Calculated properties

Calculations on the Ir4Pd(100) surface (C2/m, no. 12) (film thickness 4.0 Å) with PET-OMat-S (machine-learned potential) yield a surface formation energy of 2.47 J m⁻². Calculations on the ordered PbS0.8Se0.2(11-20) surface (R-3m, no. 166) (film thickness 6.3 Å) with GGA-PBEsol yield a mean nearest-neighbour (NN) spacing of 2.746 Å, a z_max − z_min of the slab's atomic positions of 4.167 Å and a shortest interatomic distance of 2.630 Å.